Formula; Space group; Functional; Result
Ca2AgSbO6; No. 11; r2SCAN; "mean Bader basin volume (Ag) 14.7 Å³; mean Bader basin volume (Ca) 11.8 Å³; mean Bader basin volume (Sb) 9.1 Å³; mean Bader basin volume (O) 13.4 Å³"
Sc3Sn; No. 194; r2SCAN; mean interband ε2 from 800 to 2500 nm 25
CrFe6Al5; No. 65; r2SCAN; "shear modulus 74.2 GPa; Young's modulus 182 GPa; Poisson ratio 0.23; density 5.80 g/cm³; hydrostatic bulk modulus 109 GPa; universal anisotropy index 2.7"
Tl3CeCl7; Cm; r²SCAN+rVV10 shifted to the HSE06 gap; "calculated onset above band gap 0.07 eV; onset of direct absorption at 10 per μm 2.11 eV; direct absorption at 589 nm 8.9 per μm; efficiency of an ideal solar cell 0.5 μm thick by direct absorption 23.0 %"
BaSrBiNbO6; No. 16; r2SCAN; "energy above hull 51 meV/atom; cohesive energy 5.64 eV/atom; density 6.72 g/cm³; formation energy with spin-orbit coupling -2.630 eV/atom"
Sc4Rh5In; No. 123; r2SCAN; volume 16.5 Å³/atom
Sr2Mg(BO3)2; R-3m; r2SCAN; "hole mass (in the ab plane) 0.91 m_e; hole mass (along c) 5.6 m_e"
Ti4C3N; No. 166; r2SCAN; "interband ε2 (3 eV) 16; interband ε2 (5 eV) 11"